First-principles data

amorphous InGaZnO4, In atom (neighbours O at 2.05, 2.10, 2.11, 2.25, 2.33 and 2.64 Å; nearest metal Zn at 3.12 Å; 3.57 Å from the defect) at interstitial H (charge 0; as H on metal; nearest metals Zn at 1.7 Å, Zn at 2.7 Å, Zn at 2.8 Å, Ga at 2.9 Å and Zn at 3.0 Å) by HSE06 on r2SCAN geometries (remark: a learned potential made the glass; this method's Ga and In couplings were 30 to 70% too small in two measured radicals; the isotropic part lacks core polarization; this form is never the stable one in HSE06) → ¹¹⁵In Fermi contact hyperfine coupling -19.7 MHz, ¹¹⁵In HFCC (smallest-magnitude principal component) -19.6 MHz, second-strongest principal hyperfine coupling to the indium-115 nucleus -19.8 MHz, largest-magnitude principal value of the ¹¹⁵In hyperfine tensor -19.8 MHz
amorphous In-Ga-Zn oxide (In:Ga:Zn = 3:1:1), In atom (neighbours O at 2.06, 2.10, 2.12, 2.17 and 2.30 Å; nearest metal In at 3.23 Å; 4.41 Å from the defect) at an O vacancy (charge +1; the missing O was bonded to 3 In and 1 Ga; nearest metals In at 1.9 Å, Ga at 2.0 Å, In at 2.7 Å, In at 2.7 Å and In at 3.6 Å) by r²SCAN (remark: not checked against measurements; a learned potential made the glass; this method's Ga and In couplings were 30 to 70% too small in two measured radicals; the isotropic part lacks core polarization; this form is never the stable one in HSE06) → ¹¹⁵In Fermi contact hyperfine coupling 113 MHz, ¹¹⁵In HFCC (smallest-magnitude principal component) 110 MHz, second-strongest principal hyperfine coupling to the indium-115 nucleus 110 MHz, largest-magnitude principal value of the ¹¹⁵In hyperfine tensor 120 MHz
amorphous In-Ga-O with In:Ga = 1:1, In atom (neighbours O at 2.04, 2.05, 2.11 and 2.14 Å; nearest metal Ga at 3.37 Å; 4.79 Å from the defect) at an O vacancy (charge +1; the missing O was bonded to 3 Ga; nearest metals Ga at 1.9 Å, Ga at 2.2 Å, Ga at 2.2 Å, Ga at 3.3 Å and In at 3.3 Å) by HSE06 on r2SCAN geometries (remark: not checked against measurements; a learned potential made the glass; it may ionize in a larger cell; this method's Ga and In couplings were 30 to 70% too small in two measured radicals; the isotropic part lacks core polarization; this form is never the stable one in HSE06) → ¹¹⁵In Fermi contact hyperfine coupling 164 MHz, ¹¹⁵In HFCC (smallest-magnitude principal component) 160 MHz, second-strongest principal hyperfine coupling to the indium-115 nucleus 161 MHz, largest-magnitude principal value of the ¹¹⁵In hyperfine tensor 170 MHz
amorphous indium gallium zinc oxide with an atomic ratio of In:Ga:Zn = 3:2:1, In atom (neighbours O at 2.05, 2.06, 2.07 and 2.08 Å; nearest metal Ga at 3.31 Å; 4.29 Å from the defect) at an O vacancy (charge +1; the missing O was bonded to 3 In; nearest metals In at 2.1 Å, In at 2.4 Å, In at 3.2 Å, In at 3.3 Å and Ga at 3.5 Å) by r²SCAN (remark: not checked against measurements; a learned potential made the glass; it may ionize in a larger cell; this method's Ga and In couplings were 30 to 70% too small in two measured radicals; the isotropic part lacks core polarization; this form is never the stable one in HSE06) → ¹¹⁵In Fermi contact hyperfine coupling 330 MHz, ¹¹⁵In HFCC (smallest-magnitude principal component) 328 MHz, second-strongest principal hyperfine coupling to the indium-115 nucleus 328 MHz, largest-magnitude principal value of the ¹¹⁵In hyperfine tensor 335 MHz
amorphous In-Ga-Zn oxide (In:Ga:Zn = 5:1:6), In atom (neighbours O at 2.08, 2.11, 2.12, 2.13 and 2.19 Å; nearest metal Ga at 3.07 Å; 4.79 Å from the defect) at an O vacancy (charge +1; the missing O was bonded to 2 In and 1 Ga; nearest metals Ga at 1.6 Å, In at 2.0 Å, Zn at 3.2 Å, Zn at 3.3 Å and In at 3.3 Å) by HSE06 on r2SCAN geometries (remark: not checked against measurements; a learned potential made the glass; this method's Ga and In couplings were 30 to 70% too small in two measured radicals; the isotropic part lacks core polarization; this form is never the stable one in HSE06) → ¹¹⁵In Fermi contact hyperfine coupling 23.1 MHz, ¹¹⁵In HFCC (smallest-magnitude principal component) 20.6 MHz, second-strongest principal hyperfine coupling to the indium-115 nucleus 20.9 MHz, largest-magnitude principal value of the ¹¹⁵In hyperfine tensor 27.8 MHz
amorphous In-Ga-Zn oxide (In:Ga:Zn = 2:1:3), In atom (neighbours O at 2.03, 2.16, 2.18 and 2.27 Å; nearest metal Zn at 2.80 Å; 1.98 Å from the defect) with the most spin in its sphere at an O vacancy (charge +1; the missing O was bonded to 1 In and 2 Zn; nearest metals Zn at 1.5 Å, In at 2.0 Å, Zn at 2.6 Å, Zn at 3.3 Å and Zn at 3.4 Å) by LAK on r2SCAN geometries (remark: not checked against measurements; a learned potential made the glass; it may ionize in a larger cell; the isotropic part lacks core polarization; this form is never the stable one in HSE06) → ¹¹⁵In Fermi contact hyperfine coupling 2058 MHz, ¹¹⁵In HFCC (smallest-magnitude principal component) 1993 MHz, second-strongest principal hyperfine coupling to the indium-115 nucleus 1999 MHz, largest-magnitude principal value of the ¹¹⁵In hyperfine tensor 2181 MHz
amorphous In-Ga oxide (In:Ga = 1:5), In atom (neighbours O at 2.08, 2.10, 2.11, 2.23, 2.24 and 2.33 Å; nearest metal Ga at 2.96 Å; 3.99 Å from the defect) at an O vacancy holding one H (charge 0; as H on metal; the missing O was bonded to 3 Ga; nearest metals Ga at 1.6 Å, Ga at 1.9 Å, Ga at 2.3 Å, Ga at 3.4 Å and Ga at 3.6 Å) by LAK on r2SCAN geometries (remark: not checked against measurements; a learned potential made the glass; the isotropic part lacks core polarization; this form is never the stable one in HSE06) → ¹¹⁵In Fermi contact hyperfine coupling 21.8 MHz, ¹¹⁵In HFCC (smallest-magnitude principal component) 21.3 MHz, second-strongest principal hyperfine coupling to the indium-115 nucleus 21.6 MHz, largest-magnitude principal value of the ¹¹⁵In hyperfine tensor 22.4 MHz
amorphous indium gallium zinc oxide with an atomic ratio of In:Ga:Zn = 1:4:1, In atom (neighbours O at 2.10, 2.13, 2.13, 2.16 and 2.27 Å; nearest metal Ga at 3.26 Å; 5.17 Å from the defect) at an O vacancy (charge +1; the missing O was bonded to 1 Ga and 2 Zn; nearest metals Zn at 1.6 Å, Ga at 2.0 Å, Zn at 2.2 Å, Ga at 3.2 Å and In at 3.6 Å) by HSE06 on r2SCAN geometries (remark: not checked against measurements; a learned potential made the glass; this method's Ga and In couplings were 30 to 70% too small in two measured radicals; the isotropic part lacks core polarization; this form is never the stable one in HSE06) → ¹¹⁵In Fermi contact hyperfine coupling 67.2 MHz, ¹¹⁵In HFCC (smallest-magnitude principal component) 64.1 MHz, second-strongest principal hyperfine coupling to the indium-115 nucleus 64.4 MHz, largest-magnitude principal value of the ¹¹⁵In hyperfine tensor 73.0 MHz
amorphous In-Ga-Zn oxide (In:Ga:Zn = 1:3:2), In atom (neighbours O at 2.00, 2.13, 2.17, 2.19 and 2.21 Å; nearest metal Ga at 3.05 Å; 5.24 Å from the defect) at an O vacancy holding one H (charge 0; as H on metal; the missing O was bonded to 1 In and 2 Ga; nearest metals Ga at 1.6 Å, Ga at 1.9 Å, In at 2.5 Å, Zn at 3.3 Å and In at 3.5 Å) by r²SCAN (remark: not checked against measurements; a learned potential made the glass; it may ionize in a larger cell; this method's Ga and In couplings were 30 to 70% too small in two measured radicals; the isotropic part lacks core polarization; this form is never the stable one in HSE06) → ¹¹⁵In Fermi contact hyperfine coupling 84.7 MHz, ¹¹⁵In HFCC (smallest-magnitude principal component) 83.3 MHz, second-strongest principal hyperfine coupling to the indium-115 nucleus 83.7 MHz, largest-magnitude principal value of the ¹¹⁵In hyperfine tensor 87.1 MHz
amorphous In-Ga-Zn oxide (In:Ga:Zn = 2:1:2), In atom (neighbours O at 2.12, 2.16, 2.18, 2.19, 2.20 and 2.24 Å; nearest metal In at 3.14 Å; 5.31 Å from the defect) at an O vacancy (charge +1; the missing O was bonded to 1 In and 3 Zn; nearest metals In at 2.2 Å, Zn at 2.2 Å, Zn at 2.3 Å, Zn at 2.5 Å and Zn at 3.7 Å) by LAK on r2SCAN geometries (remark: not checked against measurements; a learned potential made the glass; it may ionize in a larger cell; the isotropic part lacks core polarization; this form is never the stable one in HSE06) → ¹¹⁵In Fermi contact hyperfine coupling 83.0 MHz, ¹¹⁵In HFCC (smallest-magnitude principal component) 83.0 MHz, second-strongest principal hyperfine coupling to the indium-115 nucleus 83.0 MHz, largest-magnitude principal value of the ¹¹⁵In hyperfine tensor 84.0 MHz
amorphous indium gallium zinc oxide with an atomic ratio of In:Ga:Zn = 2:1:1, In atom (neighbours O at 2.13, 2.20, 2.21, 2.23, 2.23 and 2.25 Å; nearest metal Zn at 3.08 Å; 4.31 Å from the defect) at interstitial H (charge 0; as H on metal; nearest metals Zn at 1.7 Å, In at 2.5 Å, Ga at 2.6 Å, In at 2.7 Å and In at 2.7 Å) by HSE06 on r2SCAN geometries (remark: a learned potential made the glass; this method's Ga and In couplings were 30 to 70% too small in two measured radicals; the isotropic part lacks core polarization; this form is never the stable one in HSE06) → ¹¹⁵In Fermi contact hyperfine coupling -44.3 MHz, ¹¹⁵In HFCC (smallest-magnitude principal component) -41.1 MHz, second-strongest principal hyperfine coupling to the indium-115 nucleus -45.6 MHz, largest-magnitude principal value of the ¹¹⁵In hyperfine tensor -46.1 MHz
amorphous indium gallium zinc oxide with an atomic ratio of In:Ga:Zn = 4:1:1, In atom (neighbours O at 2.05, 2.10, 2.12, 2.14 and 2.18 Å; nearest metal Zn at 2.99 Å; 2.8 Å from the defect) at interstitial H (charge 0; as H on metal; nearest metals Zn at 2.0 Å, In at 2.2 Å, Zn at 2.6 Å, In at 2.8 Å and In at 3.1 Å) by r²SCAN (remark: a learned potential made the glass; the structure isn't a minimum in HSE06; this method's Ga and In couplings were 30 to 70% too small in two measured radicals; the isotropic part lacks core polarization; this form is never the stable one in HSE06) → ¹¹⁵In Fermi contact hyperfine coupling -54.9 MHz, ¹¹⁵In HFCC (smallest-magnitude principal component) -53.1 MHz, second-strongest principal hyperfine coupling to the indium-115 nucleus -55.6 MHz, largest-magnitude principal value of the ¹¹⁵In hyperfine tensor -56.2 MHz